| Formula | Space group | Case | Theory | Formation energy [eV] |
|---|---|---|---|---|
| Ta5W5Mo2 | C2/m | neutral Ta vacancy (next to 2 Mo, 6 Ta and 6 W), 36-atom cell, from the pure elements | r2SCAN+D3(BJ)-ATM | 4.56 |